Calculated properties

## In2Pt12ZrHf (I4/mmm)
MACE-MPA-0 (machine-learned potential) results
formation energy: -0.8 eV/atom

## ZrNi2In5 (I4/mmm)
PET-OMat-S (machine-learned potential) results
formation energy: -0.2 eV/atom

## WHg3N4 (I-42m)
r2SCAN meta-GGA results
formation energy: 0.5 eV/atom

## Zn8Pd (I4/mmm)
MACE-MPA-0 (machine-learned potential) results
formation energy: -0.1 eV/atom